DFT results

In5AlP4Sb2 (space group Pmm2, #25) by DFT-r2SCAN => theoretical widest DOS gap near the Fermi level EF 0.447 eV, theoretical gap between the highest occupied and lowest unoccupied levels 0.447 eV
MgGaAlSe2Te2 (space group P1, #1), sulfur at the selenium position (site 2 of 2), doped with 10% sulfur by DFT-PBEsol => theoretical widest DOS gap near the Fermi level EF 1.704 eV, theoretical gap between the highest occupied and lowest unoccupied levels 1.704 eV